PET-OMat-S (machine-learned potential) run on 2H-NbS2 (P63/mmc), Ga-for-Nb substitution, substituted fraction x = 1/8 (remark: doubtful: it includes the strain energy of another functional's geometry) finished: substitution energy = 3.6 eV
HSE run on β′-Mg9Si5, Sn-for-Mg substitution (4-fold site), substituted fraction x = 1/18 finished: substitution energy = 1.5 eV
r²SCAN run on L12 TiPd3 (Pm-3m), Sn substituting for Ti, 1 in 8 finished: substitution energy = 0.7 eV
GGA-PBEsol run on Sr3NbTi2O9 (P-3m1), S-for-O substitution (next to 2 Ti), substituted fraction x = 1/27 finished: substitution energy = 3.8 eV
GGA-PBEsol run on Co4InSe8 (F-43m), Bi-for-In substitution, substituted fraction x = 1/4 finished: substitution energy = 1.1 eV
HSE run on MgHf2Zr (P4mm), In-for-Mg substitution, substituted fraction x = 1/9 finished: substitution energy = -1.2 eV
r2SCAN+D3(BJ)-ATM run on LiVN2 (I-42d), Zn-for-Li substitution, substituted fraction x = 1/8 finished: substitution energy = 1.2 eV
LDA run on SnGeO4 (Cmmm), S-for-O substitution (next to 2 Ge and 1 Sn), substituted fraction x = 1/16 (remark: doubtful: it includes the strain energy of another functional's geometry) finished: substitution energy = 4.2 eV
HSE run on NbPt2 (Immm), Pb-for-Nb substitution, substituted fraction x = 1/9 (remark: doubtful: it includes the strain energy of another functional's geometry) finished: substitution energy = 3.2 eV
r²SCAN run on CuAlSeTe (Cc), S-for-Te substitution, substituted fraction x = 1/10 finished: substitution energy = -0.9 eV
GGA-PBEsol run on In4Ga3P6As (R3m), Sb-for-P substitution (site 1 of 6), substituted fraction x = 1/18 (remark: doubtful: it relaxed to a cell whose proportions differ from the given one's by over 8%) finished: substitution energy = 0.3 eV
MACE-MPA-0 (machine-learned potential) run on Mn3FeAl4 (P4/mmm), Ni-for-Fe substitution, substituted fraction x = 1/4 finished: substitution energy = -0.7 eV
SevenNet-l3i5 (machine-learned potential) run on HfPd2Cu (Pmmn), Ti-for-Hf substitution, substituted fraction x = 1/8 finished: substitution energy = 0.5 eV
GGA-PBEsol run on Hf3Fe2Ni (P4/mmm), Co-for-Ni substitution, substituted fraction x = 1/4 finished: substitution energy = 0.1 eV
PET-OMAD-S (machine-learned potential) run on Ge3Si11C2 (P1), B-for-C substitution (next to 4 Si), substituted fraction x = 1/4 finished: substitution energy = -0.8 eV
PET-OMat-S (machine-learned potential) run on Sr2PtZn (Amm2), Ga-for-Zn substitution, substituted fraction x = 1/6 finished: substitution energy = -0.3 eV
HSE run on Al5AsSb4 (I-4), P-for-Sb substitution, substituted fraction x = 1/16 finished: substitution energy = -0.6 eV
r2SCAN+rVV10 run on γ2-Mn5Al8 (R3m), Mg substituting for Mn (next to 6 Al and 6 Mn), 1 in 10 (remark: doubtful: it includes the strain energy of another functional's geometry) finished: substitution energy = 0.9 eV
HSE run on CdSb2 (P-3m1), Pb-for-Sb substitution, substituted fraction x = 1/18 (remark: doubtful: it includes the strain energy of another functional's geometry) finished: substitution energy = 0.0 eV
MACE-MPA-0 (machine-learned potential) run on NiSi2 (Fm-3m), Ir substituting for Si, 1 in 16 finished: substitution energy = -0.3 eV
PET-MAD-S 1.6 (machine-learned potential) run on CV2 (P-3m1), Cl-for-C substitution, substituted fraction x = 1/9 finished: substitution energy = 2.5 eV
OFR2 run on La2Pd3CuAl4 (P-4m2), Li substituting for Pd (4-fold site), 1 in 12 (remark: doubtful: it includes the strain energy of another functional's geometry) finished: substitution energy = 1.7 eV
r²SCAN run on Ag2GaSnSe4 (I-4), Mn substituting for Ag (site 1 of 2), 1 in 10 finished: substitution energy = -1.2 eV
r2SCAN+rVV10 run on Na2PdS2 (Cmc21), Se-for-S substitution (5-fold site), substituted fraction x = 1/20 finished: substitution energy = 0.3 eV